First-principles data

crystal; symmetry; method; remark; result; measured
Ag7S2ClF2; Imm2; r2SCAN; -; "average QTAIM atomic volume of Ag 18.6 Å^3; average QTAIM atomic volume of S 18.6 Å^3; average QTAIM atomic volume of Cl 25.3 Å^3; average QTAIM atomic volume of F 11.9 Å^3"; -
ZrV4Ru5; P4/mmm; r2SCAN; metallic, and in good metals electrons carry most of the heat; "Pugh's ratio B/G 2.58; speed of longitudinal sound waves 6.13 km s⁻¹; sound velocity vT (shear mode) 3.10 km s⁻¹; mean sound velocity vm 3.47 km s⁻¹; Debye temperature θD 427 K; κph,min 1.2 W m⁻¹ K⁻¹"; -
beta-TlNO3; -; r²SCAN shifted to the HSE06 gap; -; "refractive index n (λ → ∞) 1.89; high-frequency dielectric constant ε∞ 3.57; index of refraction n for 589 nm light 1.94; long-wavelength Δn 0.013; birefringence Δn at 589 nm 0.014; Abbe number Vd 26"; TlNO3 (orthorhombic, Pnma): refractive index = 1.817 (at 589 nm)
gamma-Pb3V2O8; -; r2SCAN; -; "principal EFG component Vzz at the V site -0.55 ×10²¹ V/m²; electric field gradient asymmetry η at the vanadium nucleus 0.00; magnitude of CQ(V) 0.693 MHz; maximum vanadium nuclear quadrupole resonance (NQR) frequency 0.149 MHz"; -
Pd5InAl2; I4/mmm; r2SCAN; -; "unscreened Drude ħω_p 6.12 eV; minimum unscreened plasma energy over polarizations 5.75 eV; ħω of the lowest plasmon 14.89 eV; Q_LSP (−ε′/ε″) at 633 nm 0.70; solar absorptance αs (opaque) 34 %; light transmittance τv of a 10 nm layer 35 %"; -
MoAt3; P6_3/mcm; r²SCAN+rVV10; -; "average QTAIM atomic volume of Mo 17.4 Å^3; average QTAIM atomic volume of At 45.8 Å^3"; -
ScRuIrSi2; I-4m2; r2SCAN; -; "mean Bader charge on scandium atoms 1.69 e; mean Bader charge on ruthenium atoms -1.10 e; mean Bader charge on iridium atoms -2.01 e; mean Bader charge on silicon atoms 0.71 e"; -
BaAg(SO4)2; P-1; r2SCAN; -; net spin moment 0.00 μB per atom; -